DFT results

ordered Na₂Se₀.₅S₀.₅ [P4/mmm] by PET-MAD-S 1.6+D3(BJ) (machine-learned potential) -> energy of mixing ΔE_mix (reference states: Na₂S and Na₂Se, both in space group Fm3̄m) 3.571 meV/atom